{"formula": "CaPdGa2Ge", "sg": "Imm2", "xc": "r2SCAN", "CIELAB lightness L*": 77, "a*": -3, "CIE b*": -1, "chroma (C*ab)": 3}
{"formula": "SrNi₅Sb₂", "sg": "Immm, No. 71", "xc": "r2SCAN", "nearest-neighbour Ni–Ni distance [Å]": 2.37, "minimum Ni–Sb interatomic distance [Å]": 2.45, "minimum Sr–Ni interatomic distance [Å]": 3.19}
{"formula": "BaPt₃As₃", "sg": "Pm3̄n, No. 223", "xc": "r2SCAN", "calculated band gap [eV]": 0.00}
{"formula": "ordered InTe₀.₅Se₀.₅", "sg": "P6̄m2, No. 187", "xc": "r2SCAN+rVV10 shifted to the HSE06 gap", "n(E ⊥ c) at 589 nm": 3.17, "c-axis refractive index at 589 nm": 3.19}
{"formula": "pentahydrite (MgSO₄·5H₂O)", "xc": "r2SCAN+rVV10", "band gap pressure coefficient [meV/GPa]": 138, "calculated ∂Eg/∂(ln V) [eV]": -3.18, "calculated logarithmic volume derivative of the minimum direct bandgap [eV]": -3.18, "bulk modulus of elasticity [GPa]": 23.0}
{"formula": "YIrAl5", "sg": "P4/mmm", "xc": "r2SCAN", "reflectance at 450 nm [%]": 47, "reflectance at 550 nm [%]": 53, "reflectance at 633 nm [%]": 52, "reflectance at 650 nm [%]": 52}
{"formula": "Ca₃ZnMnO₆", "sg": "R3̄c, No. 167", "xc": "r2SCAN+U", "me* [mₑ]": 5.10}
{"formula": "zircon-type ThGeO₄", "xc": "r2SCAN", "Pugh's ductility index (B/G)": 3.00, "longitudinal elastic wave velocity (vl) [km/s]": 5.86, "shear wave velocity [km/s]": 2.82, "mean sound velocity vm [km/s]": 3.17, "Debye temperature [K]": 388, "κL,min [W/m-K]": 1.1}